{"formula": "O vacancy close to the SiO2/GaN interface for the two polar orientations of GaN", "case": "1.2 Å into the amorphous SiO2 from interface 1, the Ga face, (0001), of GaN against SiO2, total charge 0, reaction: the O vacancy + H2 → 2 H on its cations", "xc": "RPBE", "remark": "one path at one site in one model; not checked against measurements", "initial-state energy on the reaction path, measured from the bare neutral site and isolated H2 [eV]": 0.19, "final-state energy relative to the isolated neutral site and gas-phase H2 [eV]": -0.17}
{"formula": "adsorbed MoOCl4 reacting with adsorbed Si to give adsorbed MoOCl3 plus adsorbed SiCl on the Si-terminated (112) surface of tetragonal MoSi2 precovered with 16.9 Si per nm²", "case": "1.24 nm² surface supercell", "xc": "harmonic transition-state theory on optB88-vdW//rev-vdW-DF2", "remark": "the same calculation in rev-vdW-DF2 missed its lab check on clean surfaces' barriers; the surface itself rearranges; the layer rearranges into a lower form than its reference; the layer has a lower arrangement that the search missed; the barrier may be too high, as the path starts above the reactants' lowest state; the barrier may be too low, as DFT didn't follow the whole path; DFT didn't follow the whole path; may be too fast, as any rise to the separated fragments isn't counted", "common logarithm of the rate constant of the forward reaction in s⁻¹ per site, at 200 °C and unit coverages": 0.8, "common logarithm of the rate constant of the forward reaction in s⁻¹ per site, at 300 °C and unit coverages": 3.1, "common logarithm of the rate constant of the forward reaction in s⁻¹ per site, at 400 °C and unit coverages": 4.7}
{"formula": "adsorbed SiH3N(CH3)2 on the silicon-terminated (110) surface of Mo3Si already bearing 3.7 PF3 per square nanometer", "case": "1.35 nm² surface supercell", "xc": "r2SCAN+rVV10//rev-vdW-DF2", "remark": "the same calculation in rev-vdW-DF2 missed its lab check on clean surfaces; the layer rearranges into a higher form than its reference, and a lower one may exist", "adsorption energy E_ads (negative = bound) [eV]": -1.64, "adsorption energy difference from the bare surface (positive if weaker) [eV]": 0.82}
{"formula": "α-cristobalite SiO2(101) with a single-silanol density of 4.9 nm⁻²", "case": "band of the bend of OH bonded to Zr (2 modes per cell) at the reacting site before the step Zr-O-H* + Hf(NMe2)4 → Zr-O-Hf(NMe2)3* + HNMe2 (earlier: ZrCl4 binds at O-H and loses Cl as HCl, then H2O replaces the grafted group's Cl with OH, releasing HCl (three times)), 1.6 nm² supercell", "xc": "rev-vdW-DF2", "remark": "such values missed their lab check in r2SCAN+rVV10; less sure, as it couples to atoms that were held", "ω_harm (intensity-weighted mean) [cm^-1]": 625}